DFT results

- HgGeSe (P21/m), (100) surface, 3.9 Å film: HSE06 calculated band gap 1.5 eV
- Hf1 Mg2 O4 (No. 12), (100) slab, 15.8 Å film: r2SCAN calculated band gap 4.6 eV
- As1 Ba1 F1 Mg1 (No. 129), (100) slab, 6.5 Å film: GW (G0W0@r2SCAN) calculated band gap 2.5 eV
- Au1 Ba2 Sb1, (110) film, about 12 Å thick (on the ordered crystal's own axes), with Bi for the outermost Sb: HSE06 calculated band gap 0.7 eV
- Ga1 Nb1 Ta1 (No. 42): PBEsol+DMFT calculated band gap 0.0 eV
- Al2 Cu1, (010) film, about 8 Å thick ({110} on the underlying cubic axes): LDA calculated band gap 0.0 eV
- Al1 C1 Cr2 (No. 166), (11-20) slab, 5.6 Å film: HSE06 calculated band gap 0.0 eV [measured: bulk Al1 C1 Cr2 (MAX phase): band gap = 0 eV (metallic, no gap)]
- Ca1 Ga4 Pd2 Si2 Sr1 (No. 5): HISS calculated band gap 0.0 eV
- S3 Sc2 Y1 (No. 164), (10-10) slab, 12.9 Å film: BEEF-vdW calculated band gap 0.0 eV
- In3 Ni1 Pd1 (No. 164), (11-20) slab, 8.9 Å film: r2SCAN+rVV10 calculated band gap 0.0 eV
- MgMn5Se6 (P-62m): HSE06 calculated band gap 1.6 eV
- Sc2CrF8 (C2/m), (110) surface, 15.3 Å film: HSE06 calculated band gap 3.7 eV
- Se3 Ta1 Tl1 (No. 62), (010) slab, 5.4 Å film: HSE06 calculated band gap 1.8 eV
- Ca1 Hf2 Ir2 (No. 139), (100) slab, 6.6 Å film: PBEsol calculated band gap 0.0 eV
- Hf1 Nb2 Sn2 Zr1 (No. 107), (100) slab, 4.0 Å film: HSE06 calculated band gap 0.0 eV
- Au1 P1 Sr1 (No. 198): HSEsol calculated band gap 1.1 eV
- Ag4 Cu1 (No. 123), (101) slab, 8.4 Å film: r2SCAN calculated band gap 0.0 eV
- TaNb4Si3 (I4/mcm), (100) surface, 10.0 Å film: HSE06 calculated band gap 0.0 eV
- Au3 Sn2 (No. 43), (010) slab, 3.5 Å film: PBEsol calculated band gap 0.0 eV
- Ca2 Ge1 Ni2 (No. 15): HSE06 calculated band gap 0.0 eV
- Hf1 Pd2 Sn1, (110) film, about 9 Å thick, with Ti for the outermost Hf: PBEsol calculated band gap 0.0 eV
- ZrMoSi (Pnma), (010) surface, 5.2 Å film: HSE06 calculated band gap 0.0 eV
- Pt3 S2 Se2 Te2 (No. 8), (010) slab, 3.8 Å film: HSE06 calculated band gap 1.3 eV
- Rb1 S4 Tl1 Y2 (No. 187), (11-20) slab, 4.0 Å film: HSE06 calculated band gap 3.7 eV